Computed values

At the DD-PBE0 on HSE06 geometries level, a Ti atom occupying a Zr lattice site (Ti$_\text{Zr}$) in monoclinic ZrO$_2$ in P2$_1$/c (charge -1, spin 1/2, about C1 symmetry, nucleus: Zr with 7 O at 2.06 to 2.29 Å, 3.43 Å from the atom with the most spin) (remark: hardly checked against measurements for such a metal; the isotropic part is numerically unsure by about 3 MHz; the isotropic part lacks core polarization) shows an a$_{iso}$(⁹¹Zr) of -4.39 MHz.
At the rev-vdW-DF2//r²SCAN+rVV10 level, the reaction O-SiH(NMe2)(OH)* + H2O → O-SiH(OH)2* + HNMe2 (co-reactant's ligand exchange; following O-H* + SiH(NMe2)3 → O-SiH(NMe2)2* + HNMe2 and then O-SiH(NMe2)2* + H2O → O-SiH(NMe2)(OH)* + HNMe2; the grafted Si is bonded to one O of the surface) on (101) surface of α-cristobalite SiO$_2$ with 4.9 Q³ silanols per nm² (computational cell spanning 1.63 nm^2) (remark: r2SCAN+rVV10 missed its lab check on barriers; a higher saddle may lie on the way; the by-product is still bonded) shows a reverse barrier from the adsorbed products of 0.16 eV.